Simulation summary

Q: What does transition-state theory on r²SCAN+rVV10 (no better than guessing on published processes) give for the initial uptake of tetrakis(tert-butoxo)hafnium after the inhibitor butylphosphonic acid (100 Pa; a layer with a one-molecule gap in each cell wherever it stays) on bare Ru(0001) versus amorphous HfO2 with 6.7 OH per nm² (precursor at 10 Pa) (remark: this method missed its lab check on sticking probabilities; first steps on ideal surfaces, not a film's selectivity; one patch of a glass that a learned potential made; this approach missed its lab check on selectivity; uptake on HfO2 is rough; uptake on Ru(0001) may be too low)?
A: The log10 of the uptake rate on Ru(0001) over that on HfO2 (150 °C) is -38.3 and the log10 of the uptake rate on Ru(0001) over that on HfO2 (250 °C) is -30.9.